Calculated properties

gas-phase reaction Ga(allyl) → Ga + allyl
functional: PBE0-D3(BJ)
minimum Ga-C distance to the leaving ligand in the reactant: 2.324 Å
longest Ga-C bond length to the leaving ligand in the reactant: 2.351 Å
total WMBO to the leaving ligand: 1.24
Bader charge of the leaving ligand in the reactant: -0.51 e
ΔE$_{elec}$ for dissociation into unrelaxed fragments: 254 kJ/mol